Simulation summary

| formula | symmetry | system | theory | remark | result |
|---|---|---|---|---|---|
| Sn2S3Se | - | Bi on the Se site in a sheet, on 1 of 6 sublattice sites | PBEsol | doubtful | calculated largest E_g near the Fermi energy 0.248 eV |
| monoclinic Ca4Zn2Cd2AsP3 | Pm | - | MACE-MPA-0 (machine-learned potential) | - | heat of formation -0.70 eV/atom |